First-principles data

Compound, Symmetry, System, Method, Remark, Result
alpha-alumina, -, "point defect N(O), charge +2, spin 1/2, about C1 symmetry, nucleus: O with 4 Al at 1.85 to 2.01 Å, 2.41 Å from the atom with the most spin", HSE06 hybrid DFT, -, ¹⁷O Fermi contact term -15.2 MHz; b(¹⁷O) in A∥ = a + 2b -14.4 MHz; ¹⁷O quadrupole coupling constant 2.22 MHz; EFG asymmetry parameter η 0.12; N↑ − N↓ in the atom's Voronoi cell 0.080 electrons; s-orbital spin population in the atom's PAW sphere 0.002 electrons
alpha-quartz silica, "P3221, trigonal", "point defect Si(i), charge +1, spin 1/2, about C1 symmetry, nucleus: O with 3 Si at 1.74 to 1.85 Å, 1.85 Å from the atom with the most spin", DD-PBE0 on HSE06 geometries, the state is in doubt, ¹⁷O Fermi contact term -36.2 MHz; b(¹⁷O) in A∥ = a + 2b -4.68 MHz; ¹⁷O quadrupole coupling constant 5.93 MHz; N↑ − N↓ in the atom's Voronoi cell 0.034 electrons
monoclinic gallium oxide, -, "point defect N(O), charge +2, spin 1/2, on the O site with 3 Ga at a mean 1.91 Å, about C1 symmetry, nucleus: O with 3 Ga at 1.83 to 1.95 Å, 2.65 Å from the atom with the most spin", HSE06 hybrid DFT, -, ¹⁷O Fermi contact term -5.61 MHz; b(¹⁷O) in A∥ = a + 2b -3.91 MHz; ¹⁷O quadrupole coupling constant 5.02 MHz; EFG asymmetry parameter η 0.63; N↑ − N↓ in the atom's Voronoi cell 0.021 electrons; s-orbital spin population in the atom's PAW sphere 0.001 electrons
HZO, "Pc, monoclinic", "point defect Ti(Hf), polar orthorhombic phase, Hf and Zr in alternate (001) planes, charge -2, spin 1, about C1 symmetry, nucleus: O with 2 Zr at 2.11 to 2.18 Å, 1 Hf at 2.18 Å and 1 Ti at 2.19 Å, 2.19 Å from the atom with the most spin", HSE06 hybrid DFT, -, ¹⁷O Fermi contact term 2.19 MHz; b(¹⁷O) in A∥ = a + 2b 0.51 MHz; ¹⁷O quadrupole coupling constant -1.20 MHz; EFG asymmetry parameter η 0.56; N↑ − N↓ in the atom's Voronoi cell 0.030 electrons; s-orbital spin population in the atom's PAW sphere -0.001 electrons
monoclinic HfO2, P21/c, "interstitial Co, charge +3, spin 1, about Ci symmetry, nucleus: O with 3 Hf at 2.07 to 2.08 Å, 3.64 Å from the atom with the most spin, mean of 2 alike", DD-PBE0 on HSE06 geometries, -, ¹⁷O Fermi contact term -0.70 MHz; b(¹⁷O) in A∥ = a + 2b -0.68 MHz; ¹⁷O quadrupole coupling constant -0.79 MHz; N↑ − N↓ in the atom's Voronoi cell 0.004 electrons
monoclinic zirconia, -, "point defect Al(Zr), charge +1, spin 1, about C1 symmetry, nucleus: O with 3 Zr at 2.03 to 2.21 Å, 2.73 Å from the atom with the most spin", DD-PBE0 on HSE06 geometries, "a lower, rearranged state exists", ¹⁷O Fermi contact term -5.02 MHz; b(¹⁷O) in A∥ = a + 2b -4.46 MHz; ¹⁷O quadrupole coupling constant -1.25 MHz; N↑ − N↓ in the atom's Voronoi cell 0.053 electrons
rutile tin dioxide, -, "point defect Mg(Sn), charge -1, spin 1/2, about Cs symmetry, nucleus: O with 2 Sn at 2.01 to 2.02 Å and 1 Mg at 2.08 Å, 2.92 Å from the atom with the most spin, mean of 2 alike", PBEsol on HSE06 geometries, -, ¹⁷O Fermi contact term -3.07 MHz; b(¹⁷O) in A∥ = a + 2b -9.77 MHz; ¹⁷O quadrupole coupling constant 4.58 MHz; N↑ − N↓ in the atom's Voronoi cell 0.065 electrons
zincite (zinc oxide), -, "point defect V(Zn), charge 0, spin 1, about Cs symmetry, nucleus: O with 4 Zn at 1.95 to 1.99 Å, 3.02 Å from the atom with the most spin, mean of 2 alike", HSE06 hybrid DFT, -, ¹⁷O Fermi contact term -2.02 MHz; b(¹⁷O) in A∥ = a + 2b -3.04 MHz; ¹⁷O quadrupole coupling constant -0.64 MHz; EFG asymmetry parameter η 0.34; N↑ − N↓ in the atom's Voronoi cell 0.032 electrons; s-orbital spin population in the atom's PAW sphere 0.001 electrons
InGaZnO4, P2/m, "Mn on Ga's site, Ga and Zn ordered in rows, charge +2, spin 1, about Cs symmetry, nucleus: O with 1 Mn at 1.67 Å and 2 Zn at 2.12 Å, 1.67 Å from the atom with the most spin", HSE06 hybrid DFT, -, ¹⁷O Fermi contact term -4.04 MHz; b(¹⁷O) in A∥ = a + 2b -13.2 MHz; ¹⁷O quadrupole coupling constant 7.33 MHz; EFG asymmetry parameter η 0.58; N↑ − N↓ in the atom's Voronoi cell -0.020 electrons; p-projected spin magnetization within the atom's PAW sphere -0.033 electrons
C, Fd-3m, "O on C's site, charge +1, spin 1/2, about C3v symmetry, nucleus: O with 3 C at 1.53 Å, part of the defect, 2.11 Å from the atom with the most spin", r2SCAN on HSE06 geometries, in a test radical the isotropic part was over 25% off the all-electron value, ¹⁷O Fermi contact term -207 MHz; b(¹⁷O) in A∥ = a + 2b -10.8 MHz
anatase titanium dioxide, "I41/amd, tetragonal", "point defect Cu(Ti), charge +2, spin 5/2, about Cs symmetry, nucleus: O with 1 Cu at 2.01 Å and 2 Ti at 2.08 to 2.16 Å, 2.01 Å from the atom with the most spin, mean of 2 alike", HSE06 hybrid DFT, "a lower, rearranged state exists", ¹⁷O Fermi contact term -18.2 MHz; b(¹⁷O) in A∥ = a + 2b -23.4 MHz; ¹⁷O quadrupole coupling constant -12.8 MHz; EFG asymmetry parameter η 0.22; N↑ − N↓ in the atom's Voronoi cell 1.030 electrons; s-orbital spin population in the atom's PAW sphere 0.018 electrons
rutile germanium dioxide, "P42/mnm, tetragonal", "H(i)–N(O) pair, charge +1, spin 1/2, about Cs symmetry, nucleus: O with 3 Ge at 1.88 to 1.91 Å, 2.69 Å from the atom with the most spin, mean of 2 alike", HSE06 hybrid DFT, -, ¹⁷O Fermi contact term -1.65 MHz; b(¹⁷O) in A∥ = a + 2b -2.39 MHz; ¹⁷O quadrupole coupling constant 7.73 MHz; EFG asymmetry parameter η 0.09; N↑ − N↓ in the atom's Voronoi cell 0.010 electrons; p-projected spin magnetization within the atom's PAW sphere 0.009 electrons
4H-SiC, P63mc, "interstitial N next to interstitial O, 4H polytype, charge +2, spin 1/2, about Cs symmetry, nucleus: O with 1 C at 1.43 Å and 2 Si at 1.71 to 1.74 Å, part of the defect, 2.11 Å from the atom with the most spin", r2SCAN on HSE06 geometries, in a test radical the isotropic part was over 25% off the all-electron value, ¹⁷O Fermi contact term -1.60 MHz; b(¹⁷O) in A∥ = a + 2b -2.58 MHz
hafnon (hafnium silicate), -, "point defect Si(Hf), charge -1, spin 1/2, about C1 symmetry, nucleus: O with 1 Si at 1.61 Å and 1 Hf at 2.02 Å, 2.52 Å from the atom with the most spin", DD-PBE0 on HSE06 geometries, -, ¹⁷O Fermi contact term -21.5 MHz; b(¹⁷O) in A∥ = a + 2b -4.71 MHz; ¹⁷O quadrupole coupling constant -3.40 MHz; N↑ − N↓ in the atom's Voronoi cell 0.035 electrons